Simulation summary

formula  case  functional  remark  smallest bond length d(Ru–Ru) [Å]  longest Ru–Ru bond length [Å]  substrate–adsorbate bond distance d(Ru–F) [Å]
Ru(0001)-(2×2) with 0.25 ML of O in hcp sites  surface Ru atom (bonded to 9 Ru, and to F of the adsorbate; 1.2 Å below the adsorbate-free surface's top heavy atom; one of 3 alike) beside reacted ClF3 (split into Cl (on Ru) and 3 × F (on Ru)), coverage 0.99 per nm²  r2SCAN+rVV10  other products may be lower  2.57  2.72  1.92